CHGNet 0.3.0 (machine-learned potential) gives a (110) slab of Hf (Fm3̄m) (thickness t = 9.4 Å) an E_surf of 1.5 J/m2.
r2SCAN gives a (100) slab of B₂GaN₃ (Imm2) (thickness t = 8.2 Å) an E_surf of 1.6 J/m2.
PET-MAD-S 1.6 (machine-learned potential) gives a (112̄0) slab of AgIn (P6̄m2) (thickness t = 6.4 Å) an E_surf of 0.6 J/m2.
r2SCAN gives a (110) slab of AlGaInP₃ (C222₁) (thickness t = 5.3 Å) an E_surf of 1.0 J/m2.
PET-OMat-S (machine-learned potential) predicts that a (112̄0) slab of C₂NbTa (R3̄m) (thickness t = 7.9 Å) has an E_surf of 2.8 J/m2.
LDA predicts that the (11-20) surface of EuGe2-type CaSi2 (P-3m1) (7.8 Å film) (remark: doubtful: it includes the strain energy of another functional's geometry) has an E_surf of 1.0 J/m2.
PBEsol gives a (100) slab of CGeSi₂ (Pmn2₁) (thickness t = 8.5 Å) an E_surf of 1.2 J/m2.
LDA predicts that the (111) surface of Ni (Fm-3m) (5.9 Å film) has an E_surf of 2.5 J/m2. In experiments on Ni (Fm-3m), the mean surface energy is 1.94 J/m² (at melting point, in vacuum, zero creep).
r2SCAN predicts that the (110) surface of Ba2YTaO6 (Fm-3m) (6.0 Å film) has an E_surf of 1.4 J/m2.
revPBE gives a (110) slab of NbP (I4₁md) (thickness t = 8.2 Å) (remark: doubtful: it includes the strain energy of another functional's geometry) an E_surf of 2.0 J/m2.
SevenNet-0 (machine-learned potential) predicts that the (110) surface of TiNbSi4 (F222) (4.1 Å film) has an E_surf of 1.5 J/m2.
PBE gives a (100) slab of AlAs₂Ga₂N (I4̄m2) (thickness t = 3.8 Å) an E_surf of 0.4 J/m2.